DFT results

V2FeNiSn2 (I-42d), (110) surface, 8.1 Å film / DFT (PBEsol) (remark: doubtful) / magnetic moment per atom 0.2 Bohr magnetons per atom
TaMnNi5Rh (Pmmm) / PBEsol+SOC / magnetic moment per atom 0.5 Bohr magnetons per atom
orthorhombic Fe₅Ni₆Ge (Immm, #71), (001) surface plane, 5.2 Å film / DFT (PBEsol) / magnetic moment per atom 1.4 Bohr magnetons per atom
CrAl4, (101) film, about 12 Å thick ({215} on the underlying tetragonal axes) / HSE06 hybrid DFT / magnetic moment per atom 0.5 Bohr magnetons per atom
tetragonal SrLaNiO₄ (I4mm, #107), (100) surface plane, 3.8 Å film / HSE06 hybrid DFT / magnetic moment per atom 0.1 Bohr magnetons per atom
cubic NbMnFeAl (F4̄3m, #216), (110) surface plane, 6.2 Å film / DFT (PBEsol) / magnetic moment per atom 0.6 Bohr magnetons per atom
tetragonal Fe₄Co₃PtNi₂ (P4mm, #99), (110) surface plane, 8.0 Å film / DFT (PBEsol) / magnetic moment per atom 1.8 Bohr magnetons per atom
Ta2MoCrN4 (P-6m2), (11-20) surface, 5.7 Å film / r²SCAN+rVV10 / magnetic moment per atom 0.4 Bohr magnetons per atom
orthorhombic CoFe (Cmme, #67), (010) surface plane, 5.9 Å film / DFT (PBEsol) / magnetic moment per atom 2.2 Bohr magnetons per atom
triclinic CuAgBiO₄ (P1̄, #2) / HSE03 / magnetic moment per atom 0.1 Bohr magnetons per atom
HfVO4 (I41md) / r2SCAN meta-GGA / magnetic moment per atom 0.2 Bohr magnetons per atom
tetragonal PtNi₅ (P4/mmm, #123), (110) surface plane, 10.9 Å film / DFT (PBEsol) / magnetic moment per atom 0.6 Bohr magnetons per atom
BaCoTe2O8 (C2/m), (100) surface, 8.4 Å film / HSE06 hybrid DFT / magnetic moment per atom 0.2 Bohr magnetons per atom
monoclinic K₂IrO₄ (C2/m, #12), (001) surface plane, 17.4 Å film / r2SCAN meta-GGA / magnetic moment per atom 0.1 Bohr magnetons per atom
hexagonal LaCo₂ (P6/mmm, #191), (112̄0) surface plane, 9.7 Å film / HSE06 hybrid DFT (remark: doubtful: the cells may be in different spin or electronic states, so their differences needn't come from the stated change) / magnetic moment per atom 0.9 Bohr magnetons per atom
orthorhombic UCoGe (Pnma, #62), (010) surface plane, 4.3 Å film / PBEsol+SOC / magnetic moment per atom 0.2 Bohr magnetons per atom